DFT results

r2SCAN gives an O atom (bonded to 1 In, 1 Ga and 1 Zn; 2.68 Å from the defect) at an O vacancy (charge +2; the missing O was bonded to 2 In, 1 Ga and 1 Zn; nearest metals Zn at 2.2 Å, In at 2.3 Å, In at 2.3 Å, Ga at 2.9 Å and Ga at 3.2 Å) in amorphous In-Ga-Zn oxide (In:Ga:Zn = 1:3:2) (remark: not checked against measurements; a learned potential made the glass; without the cell's charged background, about 0.2 eV higher per unit of positive charge; with the core hole its sign may differ) an initial-state O 1s core-level shift (CLS) from the mean O binding energy in the defect-free film of 0.25 eV and a defect-induced initial-state shift in the O 1s binding energy of the same atom of 0.59 eV. r2SCAN gives an O atom (bonded to 1 In, 1 Ga and 1 Zn; to 2 In, 1 Ga and 1 Zn without the defect; 3.03 Å from the defect) at interstitial H (charge +1; as a hydroxyl; nearest metals Ga at 2.4 Å, In at 2.6 Å, Zn at 2.9 Å, In at 3.1 Å and In at 3.2 Å) in amorphous In-Ga-Zn-O (In:Ga:Zn = 5:1:6) (remark: not checked against measurements; a learned potential made the glass; without the cell's charged background, about 0.2 eV higher per unit of positive charge; with the core hole its sign may differ) an initial-state O 1s core-level shift (CLS) from the mean O binding energy in the defect-free film of -0.23 eV and a defect-induced initial-state shift in the O 1s binding energy of the same atom of -0.43 eV. r2SCAN predicts that an O atom (bonded to 3 Ga; 3.91 Å from the defect) at an O vacancy (charge +2; the missing O was bonded to 3 Ga; nearest metals Ga at 1.8 Å, Ga at 2.3 Å, Ga at 2.4 Å, Ga at 2.5 Å and In at 3.5 Å) in amorphous indium-gallium oxide (1:5 In:Ga) (remark: not checked against measurements; a learned potential made the glass; without the cell's charged background, about 0.2 eV higher per unit of positive charge; with the core hole its sign may differ) has an initial-state O 1s core-level shift (CLS) from the mean O binding energy in the defect-free film of 0.32 eV and a defect-induced initial-state shift in the O 1s binding energy of the same atom of 0.01 eV. r2SCAN predicts that an O atom (bonded to 3 In; 3.66 Å from the defect) at interstitial H (charge +1; as a hydroxyl; nearest metals In at 2.5 Å, In at 2.6 Å, In at 2.7 Å, In at 2.7 Å and Ga at 3.2 Å) in amorphous indium-gallium oxide (2:1 In:Ga) (remark: not checked against measurements; a learned potential made the glass; without the cell's charged background, about 0.2 eV higher per unit of positive charge; with the core hole its sign may differ) has an initial-state O 1s core-level shift (CLS) from the mean O binding energy in the defect-free film of -0.07 eV and a defect-induced initial-state shift in the O 1s binding energy of the same atom of -0.04 eV. r2SCAN gives an O atom (bonded to 3 In and 1 Zn; 2.98 Å from the defect) at interstitial H (charge -1; as H on metal; nearest metals Zn at 1.6 Å, In at 2.0 Å, In at 2.7 Å, Zn at 2.7 Å and Zn at 2.8 Å) in amorphous indium-zinc oxide (1:1 In:Zn) (remark: not checked against measurements; a learned potential made the glass; usually not the lowest form at this charge; includes a lasting rearrangement of the glass; without the cell's charged background, about 0.2 eV higher per unit of positive charge; with the core hole its sign may differ) an initial-state O 1s core-level shift (CLS) from the mean O binding energy in the defect-free film of 0.17 eV and a defect-induced initial-state shift in the O 1s binding energy of the same atom of 0.24 eV. r2SCAN gives an O atom (bonded to 2 Ga and 1 Zn; 3.24 Å from the defect) at an O vacancy with one H 2.8 Å away (charge -1; as H on metal; the missing O was bonded to 3 Ga; the metals nearest to the vacant site are Ga at 1.5 Å, Ga at 1.6 Å, Ga at 2.3 Å, Ga at 2.9 Å and Ga at 3.1 Å) in amorphous Ga-Zn oxide (Ga:Zn = 5:1) (remark: not checked against measurements; a learned potential made the glass; metals trap two of the electrons; without the cell's charged background, about 0.2 eV higher per unit of positive charge; with the core hole its sign may differ) an initial-state O 1s core-level shift (CLS) from the mean O binding energy in the defect-free film of -0.63 eV and a defect-induced initial-state shift in the O 1s binding energy of the same atom of -0.08 eV. r2SCAN gives an O atom (bonded to 1 In, 1 Ga and 1 Zn; 3.56 Å from the defect) at an O vacancy (charge +2; the missing O was bonded to 2 In and 1 Ga; nearest metals In at 1.4 Å, In at 2.5 Å, Zn at 2.9 Å, Ga at 3.0 Å and Zn at 3.3 Å) in amorphous In-Ga-Zn-O (In:Ga:Zn = 5:1:3) (remark: not checked against measurements; a learned potential made the glass; includes a lasting rearrangement of the glass; without the cell's charged background, about 0.2 eV higher per unit of positive charge; with the core hole its sign may differ) an initial-state O 1s core-level shift (CLS) from the mean O binding energy in the defect-free film of 0.47 eV and a defect-induced initial-state shift in the O 1s binding energy of the same atom of 0.14 eV. r2SCAN gives an O atom (bonded to 2 Ga and 1 Zn; 3.28 Å from the defect) at interstitial H (charge -1; as a hydroxyl; nearest metals Zn at 2.5 Å, Ga at 2.6 Å, Ga at 2.6 Å, Zn at 2.7 Å and Zn at 2.9 Å) in amorphous Ga-Zn oxide (Ga:Zn = 1:1) (remark: not checked against measurements; a learned potential made the glass; metals trap two of the electrons; without the cell's charged background, about 0.2 eV higher per unit of positive charge; with the core hole its sign may differ) an initial-state O 1s core-level shift (CLS) from the mean O binding energy in the defect-free film of -0.30 eV and a defect-induced initial-state shift in the O 1s binding energy of the same atom of -0.48 eV. r2SCAN predicts that an O atom (bonded to 1 Ga and 2 Zn; 3.00 Å from the defect) at an O vacancy holding one H (charge +1; as H on metal; the missing O was bonded to 1 Ga and 3 Zn; nearest metals Ga at 1.8 Å, Zn at 2.1 Å, Zn at 2.4 Å, Zn at 2.5 Å and In at 3.2 Å) in amorphous In-Ga-Zn-O (In:Ga:Zn = 3:2:1) (remark: not checked against measurements; a learned potential made the glass; without the cell's charged background, about 0.2 eV higher per unit of positive charge; with the core hole its sign may differ) has an initial-state O 1s core-level shift (CLS) from the mean O binding energy in the defect-free film of 0.00 eV and a defect-induced initial-state shift in the O 1s binding energy of the same atom of 0.27 eV. r2SCAN gives an O atom (bonded to 1 In and 2 Ga; 3.14 Å from the defect) at interstitial H (charge +1; as a hydroxyl; nearest metals Ga at 2.2 Å, Ga at 2.4 Å, Ga at 2.5 Å, In at 2.9 Å and Ga at 3.3 Å) in amorphous indium-gallium oxide (1:2 In:Ga) (remark: not checked against measurements; a learned potential made the glass; without the cell's charged background, about 0.2 eV higher per unit of positive charge; with the core hole its sign may differ) an initial-state O 1s core-level shift (CLS) from the mean O binding energy in the defect-free film of 0.30 eV and a defect-induced initial-state shift in the O 1s binding energy of the same atom of 0.34 eV. r2SCAN predicts that an O atom (bonded to 3 In; 3.13 Å from the defect) at interstitial H (charge +1; as a hydroxyl; nearest metals Zn at 2.3 Å, In at 2.6 Å, In at 2.7 Å, In at 2.8 Å and In at 3.0 Å) in amorphous indium-zinc oxide (2:1 In:Zn) (remark: not checked against measurements; a learned potential made the glass; without the cell's charged background, about 0.2 eV higher per unit of positive charge; with the core hole its sign may differ) has an initial-state O 1s core-level shift (CLS) from the mean O binding energy in the defect-free film of -0.04 eV and a defect-induced initial-state shift in the O 1s binding energy of the same atom of 0.06 eV. r2SCAN gives an O atom (bonded to 3 In and 1 Zn; 3.70 Å from the defect) at interstitial H (charge -1; as a hydroxyl; nearest metals Ga at 2.6 Å, In at 2.7 Å, In at 2.7 Å, Zn at 2.8 Å and Zn at 2.8 Å) in amorphous In-Ga-Zn oxide (In:Ga:Zn = 3:1:2) (remark: not checked against measurements; a learned potential made the glass; metals trap two of the electrons, and in HSE06 such forms are almost never as stable as charge +1; includes a lasting rearrangement of the glass; without the cell's charged background, about 0.2 eV higher per unit of positive charge; with the core hole its sign may differ) an initial-state O 1s core-level shift (CLS) from the mean O binding energy in the defect-free film of 0.23 eV and a defect-induced initial-state shift in the O 1s binding energy of the same atom of -0.06 eV. r2SCAN predicts that an O atom (bonded to 2 In, 1 Ga and 1 Zn; 2.74 Å from the defect) at interstitial H (charge -1; as H on metal; nearest metals Ga at 1.8 Å, In at 1.9 Å, Ga at 2.6 Å, In at 2.8 Å and Zn at 3.5 Å) in amorphous InGaZnO4 (cooled at 3 K/ps) (remark: not checked against measurements; a learned potential made the glass; usually not the lowest form at this charge; includes a lasting rearrangement of the glass; without the cell's charged background, about 0.2 eV higher per unit of positive charge; with the core hole its sign may differ) has an initial-state O 1s core-level shift (CLS) from the mean O binding energy in the defect-free film of 0.20 eV and a defect-induced initial-state shift in the O 1s binding energy of the same atom of 0.05 eV. r2SCAN predicts that an O atom (bonded to 4 In; 2.97 Å from the defect) at interstitial H (charge -1; as a hydroxyl; nearest metals Zn at 2.3 Å, Zn at 2.6 Å, In at 2.7 Å, In at 2.7 Å and In at 3.0 Å) in amorphous indium-zinc oxide (5:1 In:Zn) (remark: not checked against measurements; a learned potential made the glass; it may ionize in a larger cell; metals trap two of the electrons, and in HSE06 such forms are almost never as stable as charge +1; includes a lasting rearrangement of the glass; without the cell's charged background, about 0.2 eV higher per unit of positive charge; with the core hole its sign may differ) has an initial-state O 1s core-level shift (CLS) from the mean O binding energy in the defect-free film of 0.61 eV and a defect-induced initial-state shift in the O 1s binding energy of the same atom of -0.05 eV. r2SCAN predicts that an O atom (of a hydroxyl; neighbours Zn at 2.01 Å (which has 4 O), In at 2.10 Å (5 O), In at 2.54 Å (6 O); H at 0.997 Å; 1.0 Å from the defect) at interstitial H (charge +1; as a hydroxyl; nearest metals Zn at 2.3 Å, Zn at 2.5 Å, In at 2.8 Å, In at 2.8 Å and In at 3.0 Å) in amorphous In-Zn oxide (In:Zn = 1:3) (remark: not checked against measurements; a learned potential made the glass; includes a lasting rearrangement of the glass; without the cell's charged background, about 0.2 eV higher per unit of positive charge; with the core hole its sign may differ) has an initial-state O 1s core-level shift (CLS) from the mean O binding energy in the defect-free film of 0.36 eV and a defect-induced initial-state shift in the O 1s binding energy of the same atom of 0.62 eV. r2SCAN gives an O atom (bonded to 3 In; 3.72 Å from the defect) at an O vacancy with one H 3.4 Å away (charge -1; as H on metal; the missing O was bonded to 2 In, 1 Ga and 1 Zn; the metals nearest to the vacant site are In at 1.9 Å, In at 1.9 Å, In at 2.5 Å, Zn at 2.5 Å and Ga at 3.3 Å) in amorphous In-Ga-Zn-O (In:Ga:Zn = 3:1:1) (remark: not checked against measurements; a learned potential made the glass; metals trap two of the electrons, and in HSE06 such forms are almost never as stable as charge +1; without the cell's charged background, about 0.2 eV higher per unit of positive charge; with the core hole its sign may differ) an initial-state O 1s core-level shift (CLS) from the mean O binding energy in the defect-free film of -0.24 eV and a defect-induced initial-state shift in the O 1s binding energy of the same atom of -0.18 eV. r2SCAN predicts that an O atom (bonded to 3 In and 1 Ga; 3.18 Å from the defect) at interstitial H (charge -1; as H on metal; nearest metals Zn at 1.6 Å, In at 2.4 Å, Ga at 2.9 Å, In at 3.0 Å and In at 3.0 Å) in amorphous In-Ga-Zn-O (In:Ga:Zn = 4:1:1) (remark: not checked against measurements; a learned potential made the glass; usually not the lowest form at this charge; without the cell's charged background, about 0.2 eV higher per unit of positive charge; with the core hole its sign may differ) has an initial-state O 1s core-level shift (CLS) from the mean O binding energy in the defect-free film of 0.71 eV and a defect-induced initial-state shift in the O 1s binding energy of the same atom of -0.14 eV. r2SCAN gives an O atom (bonded to 2 In, 1 Ga and 1 Zn; to 3 In, 1 Ga and 1 Zn without the defect; 2.70 Å from the defect) at an O vacancy holding two H (charge 0; as two H on metals; the missing O was bonded to 1 In, 2 Ga and 1 Zn; nearest metals Ga at 1.7 Å, Zn at 1.8 Å, In at 2.2 Å, Ga at 3.1 Å and In at 3.7 Å) in amorphous In-Ga-Zn oxide (In:Ga:Zn = 2:1:1) (remark: not checked against measurements; a learned potential made the glass; with the core hole its sign may differ) an initial-state O 1s core-level shift (CLS) from the mean O binding energy in the defect-free film of 0.10 eV and a defect-induced initial-state shift in the O 1s binding energy of the same atom of -0.53 eV. r2SCAN predicts that an O atom (of a hydroxyl; neighbours In at 2.14 Å (which has 6 O), In at 2.20 Å (5 O), In at 2.39 Å (6 O); H at 0.974 Å; 0.97 Å from the defect) at an O vacancy holding two H (charge +2; as one H on metal and a hydroxyl; the missing O was bonded to 2 In and 1 Ga; nearest metals Ga at 1.8 Å, In at 2.0 Å, In at 2.3 Å, In at 3.2 Å and In at 3.5 Å) in amorphous In-Ga-Zn-O (In:Ga:Zn = 10:1:1) (remark: not checked against measurements; a learned potential made the glass; without the cell's charged background, about 0.2 eV higher per unit of positive charge; with the core hole its sign may differ) has an initial-state O 1s core-level shift (CLS) from the mean O binding energy in the defect-free film of 0.95 eV and a defect-induced initial-state shift in the O 1s binding energy of the same atom of 1.60 eV. r2SCAN gives an O atom (bonded to 2 In and 1 Ga; 3.44 Å from the defect) at interstitial H (charge -1; as H on metal; nearest metals Zn at 1.6 Å, Ga at 1.8 Å, In at 2.8 Å, In at 3.1 Å and In at 3.3 Å) in amorphous In-Ga-Zn-O (In:Ga:Zn = 2:1:2) (remark: not checked against measurements; a learned potential made the glass; usually not the lowest form at this charge; without the cell's charged background, about 0.2 eV higher per unit of positive charge; with the core hole its sign may differ) an initial-state O 1s core-level shift (CLS) from the mean O binding energy in the defect-free film of 0.45 eV and a defect-induced initial-state shift in the O 1s binding energy of the same atom of 0.04 eV. r2SCAN gives an O atom (bonded to 1 In, 1 Ga and 1 Zn; 3.29 Å from the defect) at an O vacancy (charge +2; the missing O was bonded to 1 Ga and 3 Zn; nearest metals Ga at 1.8 Å, Zn at 2.0 Å, Zn at 2.3 Å, Zn at 2.5 Å and Ga at 2.9 Å) in amorphous In-Ga-Zn-O (In:Ga:Zn = 1:1:4) (remark: not checked against measurements; a learned potential made the glass; without the cell's charged background, about 0.2 eV higher per unit of positive charge; with the core hole its sign may differ) an initial-state O 1s core-level shift (CLS) from the mean O binding energy in the defect-free film of 0.00 eV and a defect-induced initial-state shift in the O 1s binding energy of the same atom of 0.07 eV. r2SCAN gives an O atom (bonded to 2 In and 2 Ga; to 1 In and 2 Ga without the defect; 3.34 Å from the defect) at an O vacancy holding one H (charge +1; as H on metal; the missing O was bonded to 1 In and 2 Ga; nearest metals Ga at 1.8 Å, In at 1.9 Å, Ga at 2.8 Å, Ga at 3.3 Å and Ga at 3.4 Å) in amorphous In-Ga-Zn-O (In:Ga:Zn = 2:3:1) (remark: not checked against measurements; a learned potential made the glass; without the cell's charged background, about 0.2 eV higher per unit of positive charge; with the core hole its sign may differ) an initial-state O 1s core-level shift (CLS) from the mean O binding energy in the defect-free film of 0.40 eV and a defect-induced initial-state shift in the O 1s binding energy of the same atom of 0.06 eV. r2SCAN gives an O atom (bonded to 4 Zn; 3.60 Å from the defect) at interstitial H (charge +1; as a hydroxyl; nearest metals Zn at 2.4 Å, Zn at 2.4 Å, Zn at 2.5 Å, Zn at 2.6 Å and In at 2.8 Å) in amorphous In-Zn oxide (In:Zn = 1:2) (remark: not checked against measurements; a learned potential made the glass; without the cell's charged background, about 0.2 eV higher per unit of positive charge; with the core hole its sign may differ) an initial-state O 1s core-level shift (CLS) from the mean O binding energy in the defect-free film of 0.60 eV and a defect-induced initial-state shift in the O 1s binding energy of the same atom of 0.01 eV. r2SCAN gives an O atom (bonded to 2 In and 2 Zn; 3.12 Å from the defect) at an O vacancy (charge 0; the missing O was bonded to 1 In and 3 Zn; nearest metals In at 2.1 Å, Zn at 2.2 Å, Zn at 2.5 Å, Zn at 2.7 Å and Zn at 3.1 Å) in amorphous In-Zn oxide (In:Zn = 1:5) (remark: not checked against measurements; a learned potential made the glass; it may ionize in a larger cell; with the core hole its sign may differ) an initial-state O 1s core-level shift (CLS) from the mean O binding energy in the defect-free film of 0.21 eV and a defect-induced initial-state shift in the O 1s binding energy of the same atom of -0.01 eV.